r2SCAN molecular dynamics gives the recoil ejection of Hf from the surface of monoclinic HfO2(-111) with a hydroxylated surface of 2.3 μ1-OH and 2.3 bridging OH per nm², in which 3.1 OH per nm² were replaced by F (kick along the outward normal to the Hf atom, which has 6 Hf-O and 1 Hf-F bonds to the surface and lies 2.01 Å below the highest atom, 1.31 nm² cell at 0 K, one trajectory after a recoil of 24.01 eV, the departing fragment being the kicked atoms with any ligands that hung on them, less any that have broken away) an upward displacement of the departing fragment at t = 10.3 fs of 0.52 Å, an upward displacement of the departing fragment at t = 20.8 fs of 1.01 Å, an upward displacement of the departing fragment at t = 32.8 fs of 1.51 Å, an upward displacement of the departing fragment at t = 46.3 fs of 2.00 Å, an upward displacement of the departing fragment at t = 64.3 fs of 2.53 Å and an upward displacement of the departing fragment at t = 86.8 fs of 3.02 Å.